Simulation summary

Formula	Space group	Case	Method	Remark	Result
Ag-Cu compound AgCu$_7$	#187	under 6 GPa pressure	r²SCAN	-	(V − V$_0$)/V$_0$ -4.245 %
MnNi5Ga6	Immm	+2% biaxial strain in the (001) plane, other dimensions held	r²SCAN	not the ground state; doubtful: it relaxed to a cell whose proportions differ from the given one's by over 8%	electronic density of states near the Fermi level (within about 0.4 eV) 0.459 states/eV per atom; spin polarization near E$_F$ -13.45 %; highest spin magnetic moment among all atomic sites 3.639 μ_B; strain-induced change in total energy 9.592 meV per atom; half-trace of the in-plane stress tensor (compression negative) 5.803 GPa
Ta-Rh-Fe-Al compound Ta$_3$RhFe$_2$Al$_3$	#189	using the Hf$_3$RhFe$_2$Al$_3$ cell parameters	r²SCAN	-	average nearest-neighbor distance 2.595 Å; ⟨d⟩ from the Ta site to its 11 NNs 2.850 Å
LaYFe$_2$CSi$_2$	#8	ε_[010] = +1.2%, uniaxial	HSE03	-	calculated electronic band gap 0.00 eV